Relaxed structures from a DFT study of the reaction O-Sb(OEt)2* + O → O-Sb(OEt)(OCHMe)* + OH (hydrogen abstraction by a radical; following O-H* + Sb(OEt)3 → O-Sb(OEt)2* + EtOH; the grafted Sb is bonded to one O of the surface) on α-cristobalite SiO2(101) with 4.9 single silanols per nm²

They can include metastable forms and reference structures, such as a clean host or a free molecule. Learned potentials proposed many of the starting structures, and made any amorphous part.

A slab (C4H24O66SbSi32, net moment 1 μB), relaxed in r2SCAN+rVV10 with the first 40 atoms held:
127
Lattice="12.8567 0 0 -2.0524 12.6918 0 0 0 27.5" pbc="T T F"
H 7.08 2.814 6
H 3.353 5.987 6
H -0.375 9.16 6
H 8.755 12.333 6
H 1.73 0.184 6.474
H 10.859 3.357 6.474
H 7.132 6.53 6.474
H 3.405 9.703 6.474
O 5.86 1.102 7.332
O 2.133 4.275 7.332
O 11.262 7.448 7.332
O 7.535 10.621 7.332
Si 6.589 2.542 7.355
Si 2.862 5.715 7.355
Si -0.866 8.888 7.355
Si 8.264 12.061 7.355
Si 2.254 0.295 7.843
O 9.267 0.518 7.773
Si 11.383 3.467 7.843
O 5.539 3.691 7.773
Si 7.656 6.64 7.843
O 1.812 6.864 7.773
Si 3.929 9.813 7.843
O 10.941 10.037 7.773
O 0 2.816 7.898
O 9.129 5.989 7.898
O 5.402 9.162 7.898
O 1.675 12.335 7.898
Si 5.232 0.017 8.345
O 2.383 1.84 8.29
Si 1.505 3.19 8.345
O 11.512 5.013 8.29
Si 10.634 6.363 8.345
O 7.785 8.186 8.29
Si 6.907 9.536 8.345
O 4.058 11.358 8.29
O 7.806 2.577 8.414
O 4.078 5.75 8.414
O 0.351 8.923 8.414
O 9.481 12.096 8.414
Si 9.107 1.719 8.854
O 10.407 2.678 8.863
Si 5.378 4.892 8.855
O 6.68 5.848 8.863
Si 1.651 8.065 8.853
O 2.954 9.02 8.864
Si 10.776 11.238 8.85
O -0.774 12.189 8.865
O 5.237 0.655 9.83
O 1.519 3.839 9.817
O 10.656 7.001 9.825
O 6.943 10.173 9.824
O 10.54 10.663 10.34
O 8.939 1.145 10.356
O 5.195 4.328 10.359
O 1.462 7.495 10.354
O 0.092 2.153 11.242
O 9.196 5.337 11.241
O 5.478 8.508 11.229
O 1.743 11.683 11.236
Si 4.581 0.41 11.286
Si 0.857 3.583 11.259
Si 9.984 6.753 11.265
Si 6.268 9.922 11.259
O -0.177 4.78 11.594
O 8.965 7.959 11.6
O 5.251 11.13 11.586
O 3.58 1.62 11.656
Si 9.41 1.356 11.893
Si 5.659 4.532 11.898
Si 1.927 7.698 11.892
Si 11.054 10.851 11.863
O -0.336 10.206 12.021
O 3.405 7.101 12.142
O 10.882 0.758 12.165
O 7.132 3.924 12.154
O 9.509 2.922 12.272
O 5.78 6.099 12.281
O 2.036 9.259 12.292
Si 1.188 10.636 12.347
O -1.664 12.411 12.256
O 5.763 0.407 12.395
Si 12.44 1.114 12.386
O 2.022 3.628 12.371
Si 8.68 4.301 12.383
O 11.141 6.771 12.396
Si 4.951 7.479 12.374
O 7.419 9.942 12.397
Si -0.395 5.902 12.742
Si 8.742 9.08 12.75
Si 5.037 12.249 12.737
O 8.351 0.566 12.829
Si 3.327 2.762 12.788
O 4.61 3.754 12.847
O 0.88 6.896 12.831
O 10.016 10.073 12.836
O -0.161 1.788 13.847
O 8.914 4.988 13.845
O 5.178 8.191 13.829
O 1.339 11.345 13.777
H 0.761 1.805 14.153
O 2.918 2.134 14.213
H 9.823 4.948 14.174
O -0.744 5.185 14.163
H 6.08 8.129 14.175
O 8.396 8.357 14.169
H 5.091 10.581 14.213
O 4.784 11.495 14.167
H -0.336 4.331 14.343
H 8.763 7.478 14.318
H 6.452 1.989 14.636
H 3.507 1.498 14.693
H -0.568 12.453 14.952
O 4.463 0.437 15.53
H 5.301 2.991 15.529
C 6.074 2.228 15.632
Sb 2.107 11.174 15.558
C -0.705 11.974 15.916
H 10.491 10.631 16.108
H 10.077 12.351 16.06
H 6.893 2.65 16.217
C 5.532 0.995 16.317
H 6.329 0.252 16.436
O 0.334 11.244 16.404
C 10.81 11.634 16.43
H 5.146 1.244 17.311
H 10.789 11.641 17.524

A slab (C4H24O66SbSi32, net moment 1 μB), relaxed in r2SCAN+rVV10 with the first 40 atoms held:
127
Lattice="12.8567 0 0 -2.0524 12.6918 0 0 0 27.5" pbc="T T F"
H 7.08 2.814 6
H 3.353 5.987 6
H -0.375 9.16 6
H 8.755 12.333 6
H 1.73 0.184 6.474
H 10.859 3.357 6.474
H 7.132 6.53 6.474
H 3.405 9.703 6.474
O 5.86 1.102 7.332
O 2.133 4.275 7.332
O 11.262 7.448 7.332
O 7.535 10.621 7.332
Si 6.589 2.542 7.355
Si 2.862 5.715 7.355
Si -0.866 8.888 7.355
Si 8.264 12.061 7.355
Si 2.254 0.295 7.843
O 9.267 0.518 7.773
Si 11.383 3.467 7.843
O 5.539 3.691 7.773
Si 7.656 6.64 7.843
O 1.812 6.864 7.773
Si 3.929 9.813 7.843
O 10.941 10.037 7.773
O 0 2.816 7.898
O 9.129 5.989 7.898
O 5.402 9.162 7.898
O 1.675 12.335 7.898
Si 5.232 0.017 8.345
O 2.383 1.84 8.29
Si 1.505 3.19 8.345
O 11.512 5.013 8.29
Si 10.634 6.363 8.345
O 7.785 8.186 8.29
Si 6.907 9.536 8.345
O 4.058 11.358 8.29
O 7.806 2.577 8.414
O 4.078 5.75 8.414
O 0.351 8.923 8.414
O 9.481 12.096 8.414
Si 10.776 11.238 8.85
Si 9.107 1.719 8.853
O 10.407 2.678 8.863
Si 5.378 4.892 8.855
O 6.68 5.848 8.863
Si 1.651 8.066 8.853
O 2.954 9.02 8.864
O -0.775 12.189 8.865
O 5.236 0.65 9.833
O 1.519 3.838 9.818
O 10.655 7.001 9.826
O 6.945 10.175 9.822
O 10.54 10.661 10.339
O 8.938 1.145 10.356
O 5.194 4.328 10.358
O 1.463 7.498 10.355
O 0.093 2.15 11.24
O 9.197 5.335 11.241
O 5.476 8.51 11.224
Si 4.582 0.409 11.29
Si 0.856 3.58 11.261
Si 9.983 6.752 11.265
Si 6.267 9.923 11.256
O 1.739 11.686 11.251
O -0.176 4.778 11.597
O 8.962 7.956 11.601
O 5.251 11.133 11.579
O 3.585 1.624 11.656
Si 9.41 1.355 11.893
Si 5.661 4.536 11.897
Si 1.928 7.701 11.894
Si 11.053 10.848 11.862
O -0.338 10.202 12.022
O 3.406 7.103 12.142
O 10.882 0.756 12.163
O 7.132 3.925 12.152
O 9.509 2.92 12.273
O 5.783 6.103 12.278
O 2.035 9.26 12.298
O -1.665 12.408 12.254
O 5.764 0.406 12.399
Si 12.44 1.11 12.384
O 2.02 3.623 12.375
Si 8.68 4.299 12.383
O 11.141 6.77 12.395
Si 4.953 7.482 12.371
O 7.416 9.942 12.395
Si 1.183 10.636 12.359
Si -0.394 5.904 12.743
Si 8.739 9.078 12.748
Si 5.039 12.247 12.735
O 8.352 0.565 12.829
Si 3.332 2.764 12.788
O 4.61 3.762 12.847
O 0.881 6.896 12.83
O 10.013 10.069 12.833
O -0.163 1.786 13.845
O 8.911 4.986 13.846
O 5.182 8.196 13.825
O 1.321 11.335 13.796
H 0.762 1.812 14.14
O 2.934 2.133 14.217
H 9.818 4.942 14.18
O -0.745 5.192 14.166
H 6.084 8.134 14.171
O 8.39 8.359 14.168
H 5.09 10.569 14.201
O 4.792 11.487 14.162
H 8.765 7.486 14.326
H -0.322 4.349 14.361
H 6.457 1.987 14.619
H 3.531 1.499 14.688
H 1.629 0.065 15.268
O 4.482 0.428 15.531
H 5.316 2.984 15.529
C 6.09 2.222 15.62
H 10.683 10.577 15.603
Sb 2.133 11.162 15.559
H 10.109 12.22 15.927
C -0.642 12.016 16.029
H 6.917 2.642 16.197
C 10.852 11.475 16.216
C 5.558 0.986 16.308
H 6.357 0.244 16.415
O 0.387 11.238 16.461
H 5.182 1.231 17.307
H 10.678 11.188 17.257

A slab (C4H24O66SbSi32, net moment 1 μB), relaxed in r2SCAN+rVV10 with the first 40 atoms held:
127
Lattice="12.8567 0 0 -2.0524 12.6918 0 0 0 27.5" pbc="T T F"
H 7.08 2.814 6
H 3.353 5.987 6
H -0.375 9.16 6
H 8.755 12.333 6
H 1.73 0.184 6.474
H 10.859 3.357 6.474
H 7.132 6.53 6.474
H 3.405 9.703 6.474
O 5.86 1.102 7.332
O 2.133 4.275 7.332
O 11.262 7.448 7.332
O 7.535 10.621 7.332
Si 6.589 2.542 7.355
Si 2.862 5.715 7.355
Si -0.866 8.888 7.355
Si 8.264 12.061 7.355
Si 2.254 0.295 7.843
O 9.267 0.518 7.773
Si 11.383 3.467 7.843
O 5.539 3.691 7.773
Si 7.656 6.64 7.843
O 1.812 6.864 7.773
Si 3.929 9.813 7.843
O 10.941 10.037 7.773
O 0 2.816 7.898
O 9.129 5.989 7.898
O 5.402 9.162 7.898
O 1.675 12.335 7.898
Si 5.232 0.017 8.345
O 2.383 1.84 8.29
Si 1.505 3.19 8.345
O 11.512 5.013 8.29
Si 10.634 6.363 8.345
O 7.785 8.186 8.29
Si 6.907 9.536 8.345
O 4.058 11.358 8.29
O 7.806 2.577 8.414
O 4.078 5.75 8.414
O 0.351 8.923 8.414
O 9.481 12.096 8.414
Si 9.108 1.721 8.85
O 10.407 2.678 8.863
Si 5.378 4.892 8.855
O 6.68 5.848 8.863
Si 1.65 8.065 8.855
O 2.953 9.02 8.863
Si 10.776 11.238 8.85
O -0.774 12.188 8.865
O 5.232 0.63 9.841
O 1.532 3.843 9.815
O 10.658 7.005 9.823
O 6.944 10.172 9.824
O 10.533 10.669 10.341
O 8.935 1.149 10.351
O 5.197 4.324 10.357
O 1.462 7.5 10.358
O 0.108 2.146 11.215
O 9.183 5.352 11.233
O 5.458 8.525 11.232
Si 4.583 0.406 11.304
Si 0.866 3.579 11.255
Si 9.983 6.76 11.261
Si 6.262 9.931 11.257
O 1.736 11.687 11.311
O 3.593 1.631 11.649
O -0.176 4.769 11.587
O 8.97 7.971 11.597
O 5.261 11.156 11.576
Si 9.418 1.374 11.881
Si 5.661 4.538 11.896
Si 1.921 7.696 11.901
Si 11.044 10.853 11.865
O -0.352 10.198 12.022
O 10.889 0.769 12.143
O 3.401 7.102 12.148
O 7.133 3.929 12.157
O 9.52 2.94 12.254
O 5.782 6.109 12.263
O 2.021 9.253 12.316
O -1.665 12.413 12.261
O 5.769 0.418 12.411
Si 12.445 1.121 12.367
O 2.023 3.62 12.378
Si 8.681 4.312 12.377
O 11.14 6.763 12.392
Si 4.947 7.484 12.373
O 7.407 9.943 12.4
Si 1.161 10.624 12.399
Si -0.398 5.889 12.738
Si 5.055 12.271 12.73
O 8.362 0.593 12.826
Si 3.337 2.763 12.789
O 4.61 3.767 12.85
O 0.876 6.881 12.831
Si 8.734 9.085 12.75
O 10 10.086 12.84
O -0.163 1.826 13.816
O 8.92 4.995 13.84
O 5.185 8.184 13.832
O 1.252 11.275 13.865
H 0.751 1.798 14.142
O 2.948 2.114 14.212
H 9.832 4.957 14.164
O -0.751 5.158 14.151
H 6.088 8.115 14.173
O 8.384 8.354 14.164
H 5.173 10.616 14.222
O 4.829 11.516 14.164
H -0.378 4.282 14.298
H 8.763 7.482 14.319
H 3.516 1.439 14.659
H 6.445 1.919 14.731
H -0.849 12.24 14.921
H 5.24 2.924 15.546
Sb 2.286 11.052 15.523
O 4.439 0.346 15.567
C 6.016 2.174 15.702
C -0.935 12.463 15.992
H 0.076 0.011 16.208
H 1.719 0.674 16.169
H 6.802 2.618 16.316
C 5.458 0.947 16.387
H 6.264 0.224 16.568
O 0.734 10.786 16.702
C -0.488 11.33 16.821
H 5.02 1.209 17.356
H -1.105 10.863 17.578

A slab (C4H24O66SbSi32, net moment 1 μB), relaxed in r2SCAN+rVV10 with the first 40 atoms held:
127
Lattice="12.8567 0 0 -2.0524 12.6918 0 0 0 27.5" pbc="T T F"
H 7.08 2.814 6
H 3.353 5.987 6
H -0.375 9.16 6
H 8.755 12.333 6
H 1.73 0.184 6.474
H 10.859 3.357 6.474
H 7.132 6.53 6.474
H 3.405 9.703 6.474
O 5.86 1.102 7.332
O 2.133 4.275 7.332
O 11.262 7.448 7.332
O 7.535 10.621 7.332
Si 6.589 2.542 7.355
Si 2.862 5.715 7.355
Si -0.866 8.888 7.355
Si 8.264 12.061 7.355
Si 2.254 0.295 7.843
O 9.267 0.518 7.773
Si 11.383 3.467 7.843
O 5.539 3.691 7.773
Si 7.656 6.64 7.843
O 1.812 6.864 7.773
Si 3.929 9.813 7.843
O 10.941 10.037 7.773
O 0 2.816 7.898
O 9.129 5.989 7.898
O 5.402 9.162 7.898
O 1.675 12.335 7.898
Si 5.232 0.017 8.345
O 2.383 1.84 8.29
Si 1.505 3.19 8.345
O 11.512 5.013 8.29
Si 10.634 6.363 8.345
O 7.785 8.186 8.29
Si 6.907 9.536 8.345
O 4.058 11.358 8.29
O 7.806 2.577 8.414
O 4.078 5.75 8.414
O 0.351 8.923 8.414
O 9.481 12.096 8.414
Si 10.776 11.237 8.849
Si 9.108 1.719 8.853
O 10.407 2.678 8.863
Si 5.379 4.893 8.854
O 6.68 5.848 8.863
Si 1.651 8.066 8.854
O 2.954 9.02 8.863
O -0.775 12.189 8.865
O 5.234 0.644 9.835
O 1.521 3.835 9.82
O 10.656 7.002 9.825
O 6.947 10.175 9.822
O 10.535 10.657 10.335
O 8.939 1.146 10.356
O 5.197 4.328 10.358
O 1.463 7.507 10.36
O 0.092 2.15 11.243
O 9.198 5.334 11.237
O 5.468 8.516 11.222
Si 4.58 0.409 11.294
Si 0.858 3.579 11.262
Si 9.982 6.751 11.263
Si 6.264 9.926 11.254
O 1.734 11.688 11.268
O -0.174 4.779 11.595
O 8.958 7.953 11.598
O 5.252 11.14 11.573
O 3.588 1.629 11.654
Si 9.411 1.357 11.893
Si 5.662 4.541 11.896
Si 1.924 7.707 11.9
Si 11.048 10.843 11.857
O -0.344 10.195 12.017
O 3.402 7.109 12.147
O 10.882 0.757 12.165
O 7.133 3.931 12.156
O -1.667 12.403 12.248
O 9.509 2.923 12.273
O 5.781 6.109 12.272
O 2.028 9.265 12.316
O 5.763 0.408 12.402
Si 12.441 1.106 12.384
O 2.02 3.622 12.38
Si 8.682 4.302 12.383
O 11.139 6.77 12.394
Si 4.95 7.487 12.371
O 7.411 9.94 12.395
Si 1.169 10.638 12.372
Si -0.395 5.902 12.742
Si 8.733 9.075 12.746
Si 5.04 12.25 12.733
O 8.351 0.569 12.829
Si 3.335 2.767 12.789
O 4.61 3.769 12.846
O 0.877 6.897 12.833
O 10.007 10.067 12.829
O -0.15 1.775 13.847
O 8.918 4.991 13.843
O 5.184 8.2 13.824
O 1.277 11.334 13.815
H 0.773 1.759 14.146
O 2.953 2.132 14.219
H 9.827 4.952 14.172
O -0.748 5.184 14.162
H 6.086 8.134 14.169
O 8.385 8.355 14.166
H 5.099 10.567 14.195
O 4.797 11.484 14.157
H -0.332 4.335 14.347
H 8.76 7.481 14.323
H 6.467 2.009 14.619
H 3.557 1.491 14.671
H 10.854 10.919 15.268
O 4.511 0.419 15.518
H 5.32 2.982 15.547
C 6.103 2.227 15.625
Sb 2.149 11.158 15.551
H 1.807 0.422 15.842
H 10.234 12.42 15.969
C 10.949 11.611 16.118
H 6.928 2.648 16.203
C -0.538 12.148 16.238
C 5.587 0.976 16.297
H 6.394 0.24 16.388
O 0.45 11.264 16.541
H 10.663 11.047 17.012
H 5.216 1.202 17.303

A slab (C4H24O66SbSi32, net moment 1 μB), relaxed in r2SCAN+rVV10 with the first 40 atoms held:
127
Lattice="12.8567 0 0 -2.0524 12.6918 0 0 0 25" pbc="T T F"
H 7.08 2.814 6
H 3.353 5.987 6
H -0.375 9.16 6
H 8.755 12.333 6
H 1.73 0.184 6.474
H 10.859 3.357 6.474
H 7.132 6.53 6.474
H 3.405 9.703 6.474
O 5.86 1.102 7.332
O 2.133 4.275 7.332
O 11.262 7.448 7.332
O 7.535 10.621 7.332
Si 6.589 2.542 7.355
Si 2.862 5.715 7.355
Si -0.866 8.888 7.355
Si 8.264 12.061 7.355
Si 2.254 0.295 7.843
O 9.267 0.518 7.774
Si 11.383 3.467 7.843
O 5.539 3.691 7.774
Si 7.656 6.64 7.843
O 1.812 6.864 7.774
Si 3.929 9.813 7.843
O 10.941 10.037 7.774
O 0 2.816 7.898
O 9.129 5.989 7.898
O 5.402 9.162 7.898
O 1.675 12.335 7.898
Si 5.232 0.017 8.345
O 2.383 1.84 8.29
Si 1.505 3.19 8.345
O 11.512 5.013 8.29
Si 10.634 6.363 8.345
O 7.785 8.186 8.29
Si 6.907 9.536 8.345
O 4.058 11.358 8.29
O 7.806 2.577 8.414
O 4.078 5.75 8.414
O 0.351 8.923 8.414
O 9.481 12.096 8.414
Si 9.108 1.719 8.854
O 10.407 2.678 8.863
Si 5.378 4.892 8.855
O 6.68 5.848 8.863
Si 1.651 8.066 8.853
O 2.954 9.02 8.864
Si 10.776 11.238 8.85
O -0.774 12.189 8.865
O 5.237 0.655 9.831
O 1.519 3.839 9.817
O 10.656 7.001 9.825
O 6.944 10.173 9.823
O 10.539 10.663 10.34
O 8.94 1.145 10.356
O 5.195 4.328 10.359
O 1.462 7.496 10.354
O 0.091 2.153 11.242
O 9.195 5.337 11.241
O 5.477 8.508 11.228
O 1.741 11.684 11.237
Si 4.58 0.409 11.286
Si 0.856 3.583 11.259
Si 9.983 6.753 11.264
Si 6.268 9.922 11.258
O -0.178 4.781 11.593
O 8.964 7.959 11.6
O 5.251 11.131 11.584
O 3.58 1.62 11.655
Si 9.41 1.356 11.894
Si 5.659 4.533 11.899
Si 1.927 7.699 11.893
Si 11.053 10.85 11.863
O -0.337 10.205 12.021
O 3.404 7.102 12.142
O 10.882 0.759 12.168
O 7.131 3.925 12.155
O 9.507 2.922 12.273
O 5.779 6.1 12.281
O 2.035 9.26 12.294
Si 1.186 10.637 12.349
O -1.665 12.411 12.255
O 5.762 0.406 12.395
Si 12.44 1.114 12.387
O 2.021 3.628 12.371
Si 8.679 4.301 12.383
O 11.14 6.771 12.396
Si 4.951 7.48 12.373
O 7.418 9.942 12.397
Si -0.395 5.903 12.742
Si 8.741 9.08 12.749
Si 5.036 12.249 12.736
O 8.35 0.566 12.829
Si 3.327 2.762 12.788
O 4.609 3.755 12.847
O 0.879 6.896 12.831
O 10.014 10.073 12.836
O -0.158 1.788 13.847
O 8.913 4.989 13.845
O 5.179 8.194 13.828
O 1.334 11.346 13.78
H 0.765 1.807 14.15
O 2.918 2.133 14.213
H 9.823 4.95 14.174
O -0.745 5.185 14.162
H 6.08 8.131 14.174
O 8.394 8.355 14.168
H 5.09 10.577 14.208
O 4.785 11.493 14.165
H -0.336 4.331 14.343
H 8.76 7.477 14.316
H 6.454 1.997 14.633
H 3.508 1.496 14.691
H -0.562 12.473 14.984
O 4.47 0.439 15.523
H 5.301 2.995 15.526
C 6.076 2.234 15.629
Sb 2.115 11.174 15.555
C -0.688 11.988 15.946
H 10.101 12.393 16.126
H 6.894 2.657 16.215
H 10.495 10.669 16.181
C 5.535 0.999 16.312
H 6.334 0.258 16.432
O 0.35 11.248 16.418
C 10.832 11.67 16.489
H 5.147 1.246 17.306
H 10.832 11.685 17.582

A slab (C4H24O66SbSi32, net moment 1 μB), relaxed in r2SCAN+rVV10 with the first 40 atoms held:
127
Lattice="12.8567 0 0 -2.0524 12.6918 0 0 0 25" pbc="T T F"
H 7.08 2.814 6
H 3.353 5.987 6
H -0.375 9.16 6
H 8.755 12.333 6
H 1.73 0.184 6.474
H 10.859 3.357 6.474
H 7.132 6.53 6.474
H 3.405 9.703 6.474
O 5.86 1.102 7.332
O 2.133 4.275 7.332
O 11.262 7.448 7.332
O 7.535 10.621 7.332
Si 6.589 2.542 7.355
Si 2.862 5.715 7.355
Si -0.866 8.888 7.355
Si 8.264 12.061 7.355
Si 2.254 0.295 7.843
O 9.267 0.518 7.774
Si 11.383 3.467 7.843
O 5.539 3.691 7.774
Si 7.656 6.64 7.843
O 1.812 6.864 7.774
Si 3.929 9.813 7.843
O 10.941 10.037 7.774
O 0 2.816 7.898
O 9.129 5.989 7.898
O 5.402 9.162 7.898
O 1.675 12.335 7.898
Si 5.232 0.017 8.345
O 2.383 1.84 8.29
Si 1.505 3.19 8.345
O 11.512 5.013 8.29
Si 10.634 6.363 8.345
O 7.785 8.186 8.29
Si 6.907 9.536 8.345
O 4.058 11.358 8.29
O 7.806 2.577 8.414
O 4.078 5.75 8.414
O 0.351 8.923 8.414
O 9.481 12.096 8.414
Si 10.776 11.238 8.85
Si 9.108 1.719 8.853
O 10.407 2.678 8.863
Si 5.378 4.892 8.855
O 6.68 5.848 8.863
Si 1.651 8.066 8.853
O 2.954 9.02 8.864
O -0.775 12.189 8.865
O 5.236 0.65 9.833
O 1.519 3.838 9.818
O 10.655 7.001 9.825
O 6.945 10.175 9.822
O 10.54 10.661 10.339
O 8.939 1.145 10.356
O 5.195 4.328 10.358
O 1.463 7.498 10.355
O 0.092 2.152 11.24
O 9.197 5.336 11.242
O 5.475 8.51 11.225
Si 4.581 0.41 11.29
Si 0.856 3.581 11.26
Si 9.983 6.752 11.265
Si 6.267 9.924 11.256
O 1.738 11.686 11.251
O -0.176 4.779 11.596
O 8.962 7.957 11.601
O 5.251 11.134 11.579
O 3.585 1.625 11.655
Si 9.41 1.355 11.893
Si 5.661 4.536 11.897
Si 1.928 7.701 11.894
Si 11.053 10.849 11.862
O -0.338 10.202 12.023
O 3.406 7.104 12.143
O 10.882 0.756 12.164
O 7.132 3.926 12.153
O 9.508 2.921 12.272
O 5.782 6.104 12.277
O 2.035 9.261 12.298
O -1.665 12.409 12.253
O 5.763 0.407 12.398
Si 12.44 1.111 12.384
O 2.02 3.624 12.375
Si 8.68 4.3 12.384
O 11.141 6.772 12.395
Si 4.952 7.483 12.371
O 7.416 9.943 12.395
Si 1.182 10.636 12.359
Si -0.394 5.904 12.743
Si 8.738 9.08 12.748
Si 5.038 12.248 12.735
O 8.351 0.565 12.829
Si 3.331 2.765 12.788
O 4.609 3.762 12.847
O 0.88 6.896 12.831
O 10.013 10.071 12.833
O -0.162 1.787 13.845
O 8.912 4.985 13.847
O 5.182 8.196 13.825
O 1.32 11.336 13.796
H 0.763 1.814 14.139
O 2.933 2.134 14.216
H 9.82 4.943 14.178
O -0.746 5.191 14.165
H 6.084 8.135 14.17
O 8.389 8.361 14.168
H 5.09 10.57 14.201
O 4.791 11.487 14.162
H 8.766 7.488 14.328
H -0.325 4.347 14.359
H 6.458 1.988 14.62
H 3.531 1.499 14.688
H 1.629 0.067 15.263
O 4.481 0.43 15.529
H 5.317 2.986 15.528
C 6.091 2.223 15.62
H 10.677 10.585 15.611
Sb 2.131 11.164 15.559
H 10.109 12.23 15.927
C -0.643 12.021 16.027
H 6.917 2.643 16.198
C 10.85 11.485 16.219
C 5.557 0.988 16.307
H 6.356 0.245 16.416
O 0.385 11.242 16.46
H 5.18 1.233 17.306
H 10.676 11.204 17.262

A slab (C4H24O66SbSi32, net moment 1 μB), relaxed in r2SCAN+rVV10 with the first 40 atoms held:
127
Lattice="12.8567 0 0 -2.0524 12.6918 0 0 0 25" pbc="T T F"
H 7.08 2.814 6
H 3.353 5.987 6
H -0.375 9.16 6
H 8.755 12.333 6
H 1.73 0.184 6.474
H 10.859 3.357 6.474
H 7.132 6.53 6.474
H 3.405 9.703 6.474
O 5.86 1.102 7.332
O 2.133 4.275 7.332
O 11.262 7.448 7.332
O 7.535 10.621 7.332
Si 6.589 2.542 7.355
Si 2.862 5.715 7.355
Si -0.866 8.888 7.355
Si 8.264 12.061 7.355
Si 2.254 0.295 7.843
O 9.267 0.518 7.774
Si 11.383 3.467 7.843
O 5.539 3.691 7.774
Si 7.656 6.64 7.843
O 1.812 6.864 7.774
Si 3.929 9.813 7.843
O 10.941 10.037 7.774
O 0 2.816 7.898
O 9.129 5.989 7.898
O 5.402 9.162 7.898
O 1.675 12.335 7.898
Si 5.232 0.017 8.345
O 2.383 1.84 8.29
Si 1.505 3.19 8.345
O 11.512 5.013 8.29
Si 10.634 6.363 8.345
O 7.785 8.186 8.29
Si 6.907 9.536 8.345
O 4.058 11.358 8.29
O 7.806 2.577 8.414
O 4.078 5.75 8.414
O 0.351 8.923 8.414
O 9.481 12.096 8.414
Si 9.108 1.721 8.85
O 10.407 2.678 8.863
Si 5.378 4.892 8.855
O 6.68 5.848 8.863
Si 1.65 8.065 8.855
O 2.953 9.02 8.863
Si 10.776 11.238 8.85
O -0.774 12.188 8.865
O 5.232 0.63 9.841
O 1.532 3.843 9.815
O 10.658 7.005 9.823
O 6.944 10.172 9.824
O 10.533 10.669 10.341
O 8.935 1.149 10.351
O 5.197 4.324 10.357
O 1.462 7.5 10.358
O 0.108 2.146 11.215
O 9.183 5.352 11.233
O 5.458 8.525 11.232
Si 4.583 0.406 11.304
Si 0.866 3.579 11.255
Si 9.983 6.76 11.261
Si 6.262 9.932 11.257
O 1.736 11.687 11.311
O 3.592 1.631 11.649
O -0.176 4.769 11.587
O 8.97 7.971 11.597
O 5.261 11.156 11.576
Si 9.418 1.374 11.881
Si 5.661 4.538 11.896
Si 1.921 7.696 11.901
Si 11.044 10.853 11.865
O -0.352 10.198 12.022
O 10.889 0.769 12.143
O 3.401 7.102 12.148
O 7.133 3.929 12.157
O 9.52 2.94 12.254
O 5.782 6.109 12.263
O 2.021 9.253 12.316
O -1.665 12.413 12.261
O 5.769 0.418 12.411
Si 12.445 1.121 12.367
O 2.023 3.62 12.378
Si 8.68 4.312 12.377
O 11.14 6.763 12.392
Si 4.947 7.484 12.373
O 7.407 9.943 12.4
Si 1.161 10.624 12.399
Si -0.398 5.889 12.738
Si 5.055 12.272 12.73
O 8.362 0.593 12.826
Si 3.337 2.763 12.789
O 4.61 3.767 12.85
O 0.875 6.881 12.831
Si 8.734 9.085 12.75
O 10 10.086 12.84
O -0.163 1.826 13.816
O 8.92 4.995 13.84
O 5.185 8.184 13.832
O 1.252 11.275 13.865
H 0.751 1.798 14.142
O 2.948 2.114 14.212
H 9.832 4.957 14.164
O -0.752 5.158 14.151
H 6.088 8.116 14.173
O 8.384 8.354 14.164
H 5.173 10.616 14.222
O 4.829 11.516 14.164
H -0.378 4.282 14.298
H 8.763 7.482 14.319
H 3.515 1.439 14.659
H 6.444 1.92 14.731
H -0.85 12.24 14.922
H 5.24 2.924 15.546
Sb 2.286 11.052 15.523
O 4.438 0.347 15.567
C 6.016 2.174 15.702
C -0.935 12.464 15.993
H 0.076 0.011 16.209
H 1.72 0.674 16.17
H 6.801 2.619 16.316
C 5.458 0.947 16.387
H 6.263 0.225 16.569
O 0.734 10.786 16.702
C -0.488 11.33 16.821
H 5.02 1.21 17.356
H -1.105 10.863 17.579
